Calculated properties

compound  space group  system  theory  substitution energy [eV]
CoGaSn  F-43m  Si substituting for Ga, 1 in 8  OFR2  0.0